Calculated properties

| Compound | Space group | Case | Method | Remark | Result |
|---|---|---|---|---|---|
| orthorhombic PtSeO4 | Cmcm | at 7.5 GPa | DD-RSH-CAM | - | theoretical direct gap Eg,dir 2.518 eV |
| monoclinic TiAsO4F | C2/m | on the lattice of HfAsO4F | vdW-DF2 | - | theoretical direct gap Eg,dir 2.735 eV |
| Ca2ZnGe2O7 | P-421m | - | HSE | - | theoretical direct gap Eg,dir 4.879 eV |
| orthorhombic InGa3PNAs2 | Pmm2 | - | HSE | - | theoretical direct gap Eg,dir 0.516 eV |
| rhombohedral MgZnSeTe | R3m | - | r²SCAN | - | theoretical direct gap Eg,dir 1.041 eV |
| KAu2PO4 | I-42m | on the lattice of KAg2PO4 | HSE | doubtful | theoretical direct gap Eg,dir 1.802 eV |
| cubic K2SrPbI6 | Fm-3m | - | GGA-PBEsol | - | theoretical direct gap Eg,dir 3.057 eV |
| triclinic C5H3ClN2O2 | P1 | - | rVV10 | - | theoretical direct gap Eg,dir 2.597 eV |
| tetragonal Li5PS | P4/mmm | - | MS2 | - | theoretical direct gap Eg,dir 2.576 eV |
| Rb2VSeCl5 | I4mm | on the lattice of Rb2NbSeCl5 | HSE | - | theoretical direct gap Eg,dir 2.102 eV; median energy of optical excitations 6.649 eV |
| orthorhombic Ga4BPAs4 | Imm2 | +2% biaxial strain in the (100) plane | vdW-DF3-opt2 | doubtful: the gap is so narrow that the bands may be crossed or inverted | theoretical direct gap Eg,dir 0.064 eV |
| trigonal Pb3ZnTaNbO9 | P3m1 | - | GW (G0W0 from r2SCAN) | doubtful: the step to a band edge, which was taken from another method's bands, may not hold here | theoretical direct gap Eg,dir 4.419 eV |
| triclinic C5H4As2O3Se2 | P-1 | at 2 GPa | LDA | - | theoretical direct gap Eg,dir 1.158 eV |
| PbMg2Cl6 | P-31m | +1.12% shear strain between [1-100] and [11-20] | HSE12s | - | theoretical direct gap Eg,dir 5.286 eV; median energy of optical excitations 10.39 eV |
| Cd2ZnS2Se | P3m1 | at 6 GPa | GW (G0W0 from LDA) | - | theoretical direct gap Eg,dir 1.230 eV |
| LiSb3O4Br2 | Amm2 | +1% biaxial strain in the (100) plane | optB88-vdW | - | theoretical direct gap Eg,dir 2.467 eV |